According to optB88-vdW//r2SCAN+rVV10, the reaction Ru(dmbd)(CO)2* + H2 → Ru(dmbd)(CO)(H2)* + CO on amorphous HfO2 (6.7 OH/nm²) after the reaction Ru(dmbd)(CO)3 → Ru(dmbd)(CO)2* + CO (lateral cell area: 1.19 nm²) (remark: not checked against measurements; one patch of a glass that a learned potential made; the precursor's own reaction is doubtful) has a desorption energy of the gaseous by-product of 0.32 eV.